Mo-substitutional Hf in freestanding ML 2H-MoS$_2$ by r²SCAN+rVV10 (remark: a lower bound, as the guest's own compounds aren't counted; not checked against measurements) → E^f[D^0] at the Mo-rich limit, with hcp Hf as the Hf reservoir -0.37 eV, E^f[D^0] at the S-rich limit, with hcp Hf as the Hf reservoir -3.14 eV